Calculated properties

- MoZrSi2 [Pmc21, no. 26]: DFT-PBEsol density of states within about 0.4 eV of the Fermi energy 0.700 states/eV per atom, highest Γ-point phonon frequency of the simulation cell 440.3 1/cm
- La2B3C [Imm2, no. 44]: DFT (r2SCAN) volume per atom 13 Å3/atom